At the SevenNet-l3i5 (machine-learned potential) level, NiIn2 in Fm-3m shows a G_H of 22.14 GPa, a VRH-averaged elastic modulus E of 60.58 GPa, a c11 of 114.2 GPa, a c12 of 57.85 GPa, a c44 of 18.82 GPa and a Poisson's ratio ν_H in the Hill approximation of 0.368.